[r2SCAN] Al-terminated CsCl-type NiAl(111) with 15.6 O atoms per nm², deposited at random and annealed, mean of 2 samples, 128 Å² surface cell: d_Al-O (mean, added atom–substrate bonds) = 1.79 Å, d_Ni-O (mean, added atom–substrate bonds) = 2.03 Å